Simulation summary

* amorphous GaZnO_x (Ga/Zn = 1/2), Ga atom (bonded to 4 O; 3.77 Å from the defect) at interstitial H (charge +1; as a hydroxyl; nearest metals Zn at 2.4 Å, Zn at 2.5 Å, Zn at 2.6 Å, Zn at 3.2 Å and Zn at 3.2 Å): LAK on r²SCAN geometries (remark: such values missed their lab check; a learned potential made the glass) C_Q(⁷¹Ga) -12.7 MHz
* non-crystalline Ga₂O₃, Ga atom (bonded to 5 O; 3.24 Å from the defect) at an O vacancy holding two H (charge +2; as one H on metal and a hydroxyl; the missing O was bonded to 3 Ga; nearest metals Ga at 1.8 Å, Ga at 1.9 Å, Ga at 2.3 Å, Ga at 3.0 Å and Ga at 3.7 Å): r2SCAN (remark: such values missed their lab check; a learned potential made the glass) C_Q(⁷¹Ga) 8.0 MHz, EFG asymmetry parameter η 0.87
* amorphous GaZnO_x (Ga/Zn = 2/1), Ga atom (bonded to 4 O; 2.50 Å from the defect) at an O vacancy (charge +2; the missing O was bonded to 3 Ga; nearest metals Ga at 2.0 Å, Ga at 2.5 Å, Ga at 3.1 Å, Ga at 3.5 Å and Ga at 3.5 Å): HSE06 on r²SCAN geometries (remark: such values missed their lab check; a learned potential made the glass) C_Q(⁷¹Ga) 17.4 MHz
* amorphous In-Ga-Zn oxide (In:Ga:Zn = 2:1:2), Ga atom (bonded to 4 O; 3.42 Å from the defect) at an O vacancy holding one H (charge +1; as H on metal; the missing O was bonded to 3 In and 1 Zn; nearest metals In at 1.8 Å, Zn at 2.0 Å, In at 2.2 Å, Ga at 3.5 Å and Zn at 3.7 Å): LAK on r²SCAN geometries (remark: such values missed their lab check; a learned potential made the glass; includes a lasting rearrangement of the glass) C_Q(⁷¹Ga) -9.0 MHz
* amorphous GaZnO_x (Ga/Zn = 1/1), Ga atom (bonded to 4 O at 1.81 to 1.89 Å), defect-free, quenched sample 8: r²SCAN with semicore states (remark: such values missed their lab check; a learned potential made the glass) C_Q(⁷¹Ga) 16.3 MHz
* amorphous In-Ga oxide (In:Ga = 1:2), Ga atom (bonded to 4 O at 1.76 to 1.95 Å), defect-free, quenched sample 4: r²SCAN with semicore states (remark: such values missed their lab check; a learned potential made the glass) C_Q(⁷¹Ga) 24.7 MHz
* In-Ga-Zn oxide (amorphous, 1:2:1 metal atomic ratio), Ga atom (bonded to 4 O; 3.07 Å from the defect) at an O vacancy holding one H (charge -1; as H on metal; the missing O was bonded to 1 In, 1 Ga and 1 Zn; nearest metals In at 1.6 Å, Zn at 1.9 Å, Ga at 2.1 Å, Ga at 3.1 Å and Ga at 3.3 Å): r2SCAN (remark: such values missed their lab check; a learned potential made the glass; it may ionize in a larger cell; metals trap two of the electrons, and in HSE06 such forms are almost never as stable as charge +1; includes a lasting rearrangement of the glass; the sign means little, as η is near 1) C_Q(⁷¹Ga) -19.9 MHz, EFG asymmetry parameter η 0.91
* In-Ga-Zn oxide (amorphous, 1:3:2 metal atomic ratio), Ga atom (bonded to 5 O at 1.81 to 2.35 Å), defect-free, quenched sample 6: LAK on r²SCAN geometries (remark: such values missed their lab check; a learned potential made the glass; the sign means little, as η is near 1) C_Q(⁷¹Ga) -19.3 MHz